Simulation summary

When Sc5C (space group R-3m) is calculated with DFT-r2SCAN, the average volume per atom is 21.7 Å³/atom.